Computed values

Q: What does r2SCAN meta-GGA give for the asymmetric Σ3 (22-1)/(001) tilt boundary about [1-10] in rock-salt-structured TaC?
A: The largest cavity radius, center to nearest nucleus is 1.95 angstrom.

Q: What does r2SCAN + Boltzmann transport with a constant mean free path give for Os2B3 in P63/mmc (r2SCAN structure) (remark: this method missed its lab check)?
A: The single-band carrier concentration at 295 K from the absolute value of the mean R_H is 2.02 ×10²² cm⁻³ and the Hall-effect mobility at 295 K per nm of carrier mean free path is 1.96 cm²/(V s).

Task: estimate the HSE06 ΔSCF on r2SCAN geometries result for an In atom (with a share of the trapped electrons; neighbours O at 2.10, 2.19, 2.22 and 2.27 Å; nearest metal Ga at 2.71 Å; 1.64 Å from the defect) at an O vacancy holding one H (charge -1; as H on metal; the missing O was bonded to 1 In and 2 Ga; nearest metals Ga at 1.6 Å, In at 1.6 Å, Ga at 2.2 Å, In at 3.1 Å and Ga at 3.6 Å) in InGaZnO4 (amorphous, quench rate = 3 K/ps) (remark: not checked against measurements; a learned potential made the glass; metals trap two of the electrons, and in HSE06 such forms are almost never as stable as charge +1; without the cell's charged background, about 0.2 eV higher per unit of positive charge).
Answer: ΔE_B(In 3d) with respect to the pristine-film In average -0.67 eV

Q: What does LC-ωPBE-D3(BJ)/SMD//B3LYP-D4 with no outer waters and a literature proton hydration energy give for the formation of the [TaO(OH)4(H2O)]⁻ anion by H⁺ release from aqueous [TaO(OH)3(H2O)2] (remark: the same calculation in ωB97M-V/SMD missed its lab check; the method's mean absolute error on like measurements is 4.1 log units)?
A: The −log K_a at 25 °C is 7.0.